{"compound": "gaseous Cr(C10H9)2 (C10H9 has SMILES Cc1cc2cccc[c-]2c1)", "system": "of the crystal in space group P21/c, Z = 2 (primitive cell)", "method": "r2SCAN on an unrelaxed geometry taken from a crystal", "S = 1 − S = 2 energy difference [kJ/mol]": 54, "S = 0 − S = 2 energy difference [kJ/mol]": 157}